Computed values

the intermediate in the aqueous cleavage of the Si-O bond of Si(CH3)2(OH)-OSi(OH)3 (a cluster model of a low-k organosilicate) by HF2⁻ with NH4⁺, 3 further explicit waters, etchant at 1 mol/L, its parts already together, associative path; at this point: adduct by ωB97M-V/SMD//B3LYP-D4 -> Wiberg index of the scissile Si–O bond to the leaving group 0.69, IAO net charge q(Si) of the central atom 1.69 e, IAO charge on the leaving O -1.00 e, WBI of the newly formed Si–F bond 0.36
initial intermediate of aqueous acid hydrolysis with H3O⁺ of the Si-O bond in Si(OSiH3)2F-OSiH3, a cluster model for SiO2, 3 further explicit waters, etchant at 1 mol/L, associative path; at this point: adduct by ωB97M-V/SMD//B3LYP-D4 -> Wiberg index of the scissile Si–O bond to the leaving group 0.72, IAO net charge q(Si) of the central atom 1.92 e, IAO charge on the leaving O -1.01 e
first transition state in the aqueous cleavage of the Si-O bond of Si-OH at a corner of the cage Si4O6, whose other corners bear H (a cluster model of SiO2) by water, 3 further explicit waters, in pure water, associative path; at this point: Si-O forms by ωB97M-V/SMD//B3LYP-D4 -> Wiberg index of the scissile Si–O bond to the leaving group 0.81, IAO net charge q(Si) of the central atom 1.89 e, IAO charge on the leaving O -0.88 e, Wiberg index of the developing Si···O bond 0.20
intermediate in the aqueous cleavage of the Si-O bond of Si(OH)3-OSi(NH2)3 (a cluster model of silicon oxynitride) by acid hydrolysis with H3O⁺, 3 further explicit waters, etchant at 1 mol/L, associative path; at this point: adduct by ωB97M-V/SMD//B3LYP-D4 -> Wiberg index of the scissile Si–O bond to the leaving group 0.50, IAO net charge q(Si) of the central atom 1.87 e, IAO charge on the leaving O -1.00 e
initial intermediate of aqueous acid hydrolysis with H3O⁺ of the Si-O bond in Si(OSiH3)F2-OSiH3, a cluster model for SiO2, 1 further explicit water, etchant at 1 mol/L, associative path; at this point: adduct by ωB97M-V/SMD//B3LYP-D4 -> Wiberg index of the scissile Si–O bond to the leaving group 0.74, IAO net charge q(Si) of the central atom 2.01 e, IAO charge on the leaving O -1.02 e
intermediate in the aqueous cleavage of the Si-O bond of Si(CH3)2-O in the ring Si(CH3)2O(SiH2O) (a cluster model of a low-k organosilicate) by F⁻, 3 further explicit waters, etchant at 1 mol/L, associative path; at this point: adduct by ωB97M-V/SMD//B3LYP-D4 -> Wiberg index of the scissile Si–O bond to the leaving group 0.41, IAO net charge q(Si) of the central atom 1.68 e, IAO charge on the leaving O -1.10 e, WBI of the newly formed Si–F bond 0.42
fourth transition state in the aqueous cleavage of the Si-O bond of SiF3-OSi(OH)F2 (a cluster model of SiO2) by water (helped by H3PO4), 3 further explicit waters, etchant at 1 mol/L, associative path; at this point: Si-O breaks by ωB97M-V/SMD//B3LYP-D4 -> Wiberg index of the scissile Si–O bond to the leaving group 0.24, IAO net charge q(Si) of the central atom 2.07 e, IAO charge on the leaving O -0.88 e
the third transition state in the aqueous cleavage of the Si-O bond of Si(OSiH3)(OH)2-OSiH3 (a cluster model of SiO2) by H3PO4, 4 further explicit waters, etchant at 1 mol/L, associative path; at this point: Si-O breaks by ωB97M-V/SMD//B3LYP-D4 -> Wiberg index of the scissile Si–O bond to the leaving group 0.22, IAO net charge q(Si) of the central atom 1.90 e, IAO charge on the leaving O -0.87 e
transition state 3 of HF/H3O⁺ attack on the Si-O bond of the SiO2 model cluster Si(OH)3-OSi(OH)2F in water, 3 further explicit waters, etchant at 1 mol/L, its parts already together, associative path; at this point: Si-O breaks and H transfer by ωB97M-V/SMD//B3LYP-D4 -> Wiberg index of the scissile Si–O bond to the leaving group 0.33, IAO net charge q(Si) of the central atom 1.96 e, IAO charge on the leaving O -0.86 e
fourth transition state in the aqueous cleavage of the Si-O bond of SiF3-OAl(OH)2(H2O) (a cluster model of a silicate of Al) by water (helped by H3PO4), 3 further explicit waters, etchant at 1 mol/L, associative path; at this point: Si-O breaks by ωB97M-V/SMD//B3LYP-D4 -> Wiberg index of the scissile Si–O bond to the leaving group 0.17, IAO net charge q(Si) of the central atom 1.97 e, IAO charge on the leaving O -0.86 e
third intermediate in the aqueous cleavage of the Si-O bond of SiF3-OAl(OH)3⁻ (a cluster model of a silicate of Al) by HF2⁻, 3 further explicit waters, etchant at 1 mol/L, associative path; at this point: adduct by ωB97M-V/SMD//B3LYP-D4 (remark: continuum solvation is poor at so high a charge) -> Wiberg index of the scissile Si–O bond to the leaving group 0.41, IAO net charge q(Si) of the central atom 1.98 e, IAO charge on the leaving O -0.85 e
intermediate in the aqueous cleavage of the Si-O bond of Si(OH)3-OAs(OH)2 (a cluster model of arsenic-doped oxide) by H3PO4 with H3O⁺, 3 further explicit waters, etchant at 1 mol/L, its parts already together, associative path; at this point: adduct by ωB97M-V/SMD//B3LYP-D4 -> Wiberg index of the scissile Si–O bond to the leaving group 0.71, IAO net charge q(Si) of the central atom 1.88 e, IAO charge on the leaving O -0.96 e
the second transition state in the aqueous cleavage of the Si-O bond of SiF3-OSiH3 (a cluster model of SiO2) by HF, 2 further explicit waters, etchant at 1 mol/L, associative path; at this point: Si-O forms and H transfer by ωB97M-V/SMD//B3LYP-D4 -> Wiberg index of the scissile Si–O bond to the leaving group 0.55, IAO net charge q(Si) of the central atom 2.02 e, IAO charge on the leaving O -0.97 e, Wiberg index of the developing Si···O bond 0.14
intermediate in the aqueous cleavage of the Si-O bond of Si(OH)3-OSO2OH (a cluster model of SiO2 in sulfuric acid) by water (helped by NH3), 3 further explicit waters, etchant at 1 mol/L, associative path; at this point: adduct by ωB97M-V/SMD//B3LYP-D4 -> Wiberg index of the scissile Si–O bond to the leaving group 0.48, IAO net charge q(Si) of the central atom 1.87 e, IAO charge on the leaving O -0.96 e
first intermediate in the aqueous cleavage of the Si-O bond of Si(C(CH3)3)(OH)2-OSiH3 (a cluster model of a low-k film or a silane's monolayer) by H3PO4, 3 further explicit waters, etchant at 1 mol/L, associative path; at this point: adduct by ωB97M-V/SMD//B3LYP-D4 -> Wiberg index of the scissile Si–O bond to the leaving group 0.71, IAO net charge q(Si) of the central atom 1.74 e, IAO charge on the leaving O -1.00 e
fourth transition state in the aqueous cleavage of the Si-O bond of Si(NH2)3-OSiH3 (a cluster model of silicon oxynitride) by F⁻ with NH4⁺, 3 further explicit waters, etchant at 1 mol/L, its parts already together, associative path; at this point: Si-O breaks by ωB97M-V/SMD//B3LYP-D4 -> Wiberg index of the scissile Si–O bond to the leaving group 0.09, IAO net charge q(Si) of the central atom 1.84 e, IAO charge on the leaving O -1.05 e